formula & space group & system & functional & result & experiment \\
\hline
L12 NbRh3 & - & antimony-for-niobium substitution (Sb_Nb), 25% Sb doping & hybrid DFT (HSE06) & DOS within ~0.4 eV of EF 0.430 states/eV per atom & - \\
tetragonal Cu6 Ge1 Se8 Ti1 & I-4m2, tetragonal & phosphorus-for-selenium substitution (P_Se) (next to 3 Cu and 1 Ti), 1/16 substitution & DFT (r2SCAN) & DOS within ~0.4 eV of EF 0.558 states/eV per atom & - \\
rhombohedral Ca1 N2 Ta1 & R-3m, rhombohedral & - & DFT-PBEsol & DOS within ~0.4 eV of EF 0.310 states/eV per atom & - \\
tetragonal Bi5 Pt1 Sr8 & I-4, tetragonal & - & TASK & DOS within ~0.4 eV of EF 0.513 states/eV per atom & - \\
CuAl2-type FeGe2 & - & rhenium-for-germanium substitution (Re_Ge), 1/16 substitution & hybrid DFT (HSE06) & DOS within ~0.4 eV of EF 0.282 states/eV per atom; spin polarisation in the vicinity of the Fermi level 11.31 %; cell spin magnetic moment 17.32 μB; maximum atom-resolved spin moment 2.562 μB & - \\
rhombohedral Ni1 Pd2 Sc4 Zn1 & R-3m, rhombohedral & cadmium-for-zinc substitution (Cd_Zn), 1/4 substitution & HISS & DOS within ~0.4 eV of EF 0.507 states/eV per atom & - \\
Pt6Ni5P & Immm & - & TM & DOS within ~0.4 eV of EF 1.113 states/eV per atom; spin polarisation in the vicinity of the Fermi level -50.20 %; maximum atom-resolved spin moment 0.786 μB & - \\
hexagonal Au1 N3 Ti4 & P63/mmc, hexagonal & boron-for-nitrogen substitution (B_N) (site 2 of 2), 16.7% B doping & HSE12s & DOS within ~0.4 eV of EF 0.348 states/eV per atom & - \\
tetragonal B2 Mo3 & P4/mbm, tetragonal & magnesium-for-molybdenum substitution (Mg_Mo) (6-fold site), 16.7% Mg doping & vdW-DF-cx & DOS within ~0.4 eV of EF 0.349 states/eV per atom & - \\
L21 MnCo2Sn & - & - & AM05 & DOS within ~0.4 eV of EF 0.478 states/eV per atom; spin polarisation in the vicinity of the Fermi level 37.85 %; maximum atom-resolved spin moment 3.131 μB & ordered moment 3.6 μB (L2_1, for Mn) \\
tetragonal La2 Pd4 Sc1 Si3 & P-4m2, tetragonal & neutral lanthanum monovacancy (V_La), 30 atoms per supercell & r2SCAN+SOC & DOS within ~0.4 eV of EF 0.571 states/eV per atom & - \\
hexagonal C1 Nb1 Sn1 Ti1 & P-6m2, hexagonal & neutral tin monovacancy (V_Sn) (next to 6 Nb and 6 Sn), 32 atoms per supercell & DFT (r2SCAN) & DOS within ~0.4 eV of EF 0.476 states/eV per atom & - \\